heavily doped InGaZnO4 (R3m) in which 3.1×10²¹ aluminum atoms per cm³ replace 25% of the gallium atoms, gallium and zinc occupying different crystal layers, neutral dopant superlattice, r2SCAN cell parameters of the undoped host, SOC excluded by r²SCAN (remark: not checked against measurements) → ΔE_V on doping (host-core aligned) -0.012 eV, Bloch spectral weight of the VB edge 99 %, Al character of the VBM 0.1 %, ΔE_C on doping (host-core aligned) 0.126 eV, conduction-band-edge spectral weight after doping 99 %, Al character at the bottom of the conduction band 2.2 %
SnO2 (P42/mnm) with Zr on 4.17% of the Sn sites (1.1×10²¹ cm⁻³), periodic array of neutral dopants, at the undoped r2SCAN lattice, no spin-orbit coupling by r²SCAN (remark: not checked against measurements) → ΔE_V on doping (host-core aligned) -0.004 eV, Bloch spectral weight of the VB edge 100 %, Zr character of the VBM 0.0 %, ΔE_C on doping (host-core aligned) 0.185 eV, conduction-band-edge spectral weight after doping 93 %, Zr character at the bottom of the conduction band 0.6 %